Simulation summary

LDA run on an antiparallel bilayer of CdCl2 on HfSe2 in AbC AcB stacking, sites lettered from the bottom, anions in capitals, strained to a common lattice (remark: not checked against measurements) finished: VBM relative to the vacuum level above = -5.548 eV, conduction-band minimum (CBM) measured from the upper-surface vacuum level = -5.166 eV
LDA run on antiparallel two-layer stack with SnS2 below, MgCl2 above and atomic planes ordered AbC AcB from the bottom up, stacking listed bottom to top, anions in uppercase, layers strained to a common in-plane lattice constant (remark: not checked against measurements) finished: VBM relative to the vacuum level above = -6.714 eV, conduction-band minimum (CBM) measured from the upper-surface vacuum level = -5.244 eV
optB86b-vdW run on a bilayer of BiTeI (Te-Bi-I from the bottom) in AbC BcA stacking, sites lettered from the bottom, anions in capitals (remark: not checked against measurements) finished: VBM relative to the vacuum level above = -6.018 eV, conduction-band minimum (CBM) measured from the upper-surface vacuum level = -4.791 eV
rev-vdW-DF2 with spin-orbit coupling run on a bilayer of SnSSe (Se-Sn-S from the bottom) on GaSe in AbbA CaB stacking, sites lettered from the bottom, anions in capitals, strained to a common lattice (remark: not checked against measurements) finished: valence band edge vs. the vacuum level above the top surface (at 0.21 of the way along Γ→K) = -6.220 eV, layer-resolved VBM weight (layer 1, numbered bottom to top) = 84 %, layer-resolved VBM weight (layer 2, numbered bottom to top) = 16 %, M-valley conduction band edge Ec relative to the vacuum level on the upper side = -5.700 eV, layer-projected weight of the conduction band minimum (CBM) on layer 1 from the bottom = 2 %, layer-projected weight of the conduction band minimum (CBM) on layer 2 from the bottom = 98 %
LDA run on antiparallel bilayer of GaSe-type InS on ZrSe2 in AbC BaaB stacking, stacking listed bottom to top, anions in uppercase, layers strained to a common in-plane lattice constant (remark: not checked against measurements) finished: VBM relative to the vacuum level above = -5.880 eV, conduction-band minimum (CBM) measured from the upper-surface vacuum level = -5.488 eV
rev-vdW-DF2 with spin-orbit coupling run on bilayer of GaSe-type GaInS2 (S-Ga-In-S from the bottom) on GaSe in AbbA CaaC stacking, stacking listed bottom to top, anions in uppercase, layers strained to a common in-plane lattice constant (remark: not checked against measurements) finished: valence band edge vs. the vacuum level above the top surface (at 0.14 of the way along Γ→K) = -6.150 eV, layer-resolved VBM weight (layer 1, numbered bottom to top) = 70 %, layer-resolved VBM weight (layer 2, numbered bottom to top) = 30 %, CBM energy at the Γ point referenced to the top-surface vacuum level = -4.942 eV, layer-projected weight of the conduction band minimum (CBM) on layer 1 from the bottom = 16 %, layer-projected weight of the conduction band minimum (CBM) on layer 2 from the bottom = 84 %
rev-vdW-DF2 run on bilayer of MoSiGeN4 (N-Ge-N-Mo-N-Si-N from the bottom) on WSi2N4 in AbBcBbA BaAcAaB stacking, stacking listed bottom to top, anions in uppercase, layers strained to a common in-plane lattice constant (remark: not checked against measurements) finished: VBM relative to the vacuum level above = -4.638 eV, conduction-band minimum (CBM) measured from the upper-surface vacuum level = -3.953 eV
r2SCAN+rVV10 run on bilayer of H-WSeTe (Se-W-Te from the bottom) on H-WSeTe (Te-W-Se from the bottom) in AbA BcB stacking, stacking sequence read from the bottom up, capital letters denote anions (remark: not checked against measurements) finished: valence band maximum at the Γ point with respect to the top-surface vacuum level = -4.323 eV, layer-resolved VBM weight (layer 1, numbered bottom to top) = 47 %, layer-resolved VBM weight (layer 2, numbered bottom to top) = 53 %, conduction band edge at K with respect to the vacuum level above the slab = -3.364 eV, layer-projected weight of the conduction band minimum (CBM) on layer 1 from the bottom = 100 %, layer-projected weight of the conduction band minimum (CBM) on layer 2 from the bottom = 0.00 %
HSE06 on r2SCAN+rVV10 geometries run on single-layer PtS2 stacked on polar single-layer CuGaP2Se6, (√3×√3)R30° on (1×1), polar layer strained to fit, with PtS2 on its Cu-bearing face and its dipole pointing toward that face (remark: not checked against measurements; the polarity is only the starting one, as the polar layer doesn't keep both) finished: E_VBM referred to the vacuum level above, at K after zone folding into the supercell BZ = -5.758 eV, layer-resolved VBM weight (layer 1, numbered bottom to top) = 99 %, layer-resolved VBM weight (layer 2, numbered bottom to top) = 1 %, conduction band minimum relative to the vacuum above (at 0.72 of the way from Γ to K in the supercell's folded zone) = -4.358 eV, layer-projected weight of the conduction band minimum (CBM) on layer 1 from the bottom = 4 %, layer-projected weight of the conduction band minimum (CBM) on layer 2 from the bottom = 96 %
rev-vdW-DF2 run on single-layer PtSe2 stacked on polar single-layer CuGaP2Se6, (√3×√3)R30° on (1×1), polar layer strained to fit, with PtSe2 on its Cu-bearing face and its dipole pointing toward that face (remark: not checked against measurements) finished: VBM relative to the vacuum level above = -5.657 eV, conduction-band minimum (CBM) measured from the upper-surface vacuum level = -4.701 eV
HSE06 on r2SCAN+rVV10 geometries run on antiparallel bilayer of GaSe-type AlS on PtS2 in AbC BaaB stacking, stacking listed bottom to top, anions in uppercase, layers strained to a common in-plane lattice constant (remark: not checked against measurements) finished: valence band edge vs. the vacuum level above the top surface (at 0.27 of the way along Γ→K) = -6.550 eV, layer-resolved VBM weight (layer 1, numbered bottom to top) = 45 %, layer-resolved VBM weight (layer 2, numbered bottom to top) = 55 %, energy of the conduction band bottom at 0.46 of the Γ-to-M distance, measured from the vacuum level above = -4.275 eV, layer-projected weight of the conduction band minimum (CBM) on layer 1 from the bottom = 98 %, layer-projected weight of the conduction band minimum (CBM) on layer 2 from the bottom = 2 %
optB86b-vdW run on antiparallel two-layer stack with ZrSe2 below, CdCl2 above and atomic planes ordered AbC BaC from the bottom up, stacking listed bottom to top, anions in uppercase, layers strained to a common in-plane lattice constant (remark: not checked against measurements) finished: VBM relative to the vacuum level above = -5.710 eV, conduction-band minimum (CBM) measured from the upper-surface vacuum level = -5.252 eV
r2SCAN+rVV10 run on AbbA BaaB-stacked GaSe-type Ga2SSe bilayer, upper layer Se-Ga-Ga-S and lower layer S-Ga-Ga-Se from the bottom, stacking sequence read from the bottom up, capital letters denote anions (remark: not checked against measurements) finished: valence band edge vs. the vacuum level above the top surface (at 0.17 of the way along Γ→K) = -6.073 eV, layer-resolved VBM weight (layer 1, numbered bottom to top) = 50 %, layer-resolved VBM weight (layer 2, numbered bottom to top) = 50 %, M-valley conduction band edge Ec relative to the vacuum level on the upper side = -3.860 eV, layer-projected weight of the conduction band minimum (CBM) on layer 1 from the bottom = 50 %, layer-projected weight of the conduction band minimum (CBM) on layer 2 from the bottom = 50 %
HSE06 on r2SCAN+rVV10 geometries run on ZrSSe (S-Zr-Se from the bottom) on ZrS2 bilayer in AbC AbC stacking, stacking listed bottom to top, anions in uppercase, layers strained to a common in-plane lattice constant (remark: not checked against measurements) finished: valence band maximum at the Γ point with respect to the top-surface vacuum level = -6.413 eV, layer-resolved VBM weight (layer 1, numbered bottom to top) = 0.00 %, layer-resolved VBM weight (layer 2, numbered bottom to top) = 100 %, M-valley conduction band edge Ec relative to the vacuum level on the upper side = -5.120 eV, layer-projected weight of the conduction band minimum (CBM) on layer 1 from the bottom = 72 %, layer-projected weight of the conduction band minimum (CBM) on layer 2 from the bottom = 28 %